{"formula": "Al2PSb", "sg": "R3m", "xc": "PET-OMAD-S (machine-learned potential)", "mean atomic volume [Å³/atom]": 24}
{"formula": "ZnSnO₂", "sg": "P4mm, No. 99", "case": "pressure: 2 GPa", "xc": "rev-vdW-DF2", "mean atomic volume [Å³/atom]": 16}